First-principles data

DFT (r2SCAN) run on CsO3Br (11-20) (#160), t_film = 16.1 Å finished: ionization potential = 6.86 eV
MGGAC run on Ra2PdO3 (Immm), (001) surface, 13.5 Å film finished: conduction band minimum below the vacuum level = 1.61 eV
HSE12s+SOC run on L21 HfNi2Al (110), t_film = 10.6 Å (remark: doubtful: it includes the strain energy of another functional's geometry) finished: surface formation energy = 1.84 J/m²
HSEsol run on Cu2ZnCdGa2S6 (#1) finished: effective mass of electrons = 0.19 m₀